r²SCAN gives tetragonal MgHgSi2P4 in I-4 a high-frequency dielectric constant of 9.74, a lowest zone-centre optical mode frequency of 70 1/cm, a maximum zone-center phonon frequency with LO-TO splitting of 507 1/cm and a maximum principal static relative permittivity of 13.0.